Simulation summary

According to hybrid DFT (HSE06), an indium dopant on a tin site paired with a niobium dopant on a tin site (In_Sn–Nb_Sn) in rutile tin dioxide (P42/mnm, tetragonal) (charge +1, spin 1/2, about Cs symmetry, nucleus: Nb with 6 O at 1.90 to 2.05 Å, part of the defect, 5.02 Å from the atom with the most spin) (remark: not checked against measurements) has a quadrupole coupling eQVzz/h of ⁹³Nb of 36.2 MHz and a field-gradient asymmetry η of 0.43.
At the PBEsol on HSE06 geometries level, a chlorine dopant on an oxygen site paired with a niobium dopant on a zirconium site (Cl_O–Nb_Zr) in baddeleyite (zirconium dioxide) (charge 0, spin 1, on the O site with 3 Zr at a mean 2.09 Å, about C1 symmetry, nucleus: Nb with 6 O at 2.11 to 2.24 Å and 1 Cl at 2.36 Å, part of the defect and with the most spin) (remark: not checked against measurements) shows a quadrupole coupling eQVzz/h of ⁹³Nb of 39.9 MHz.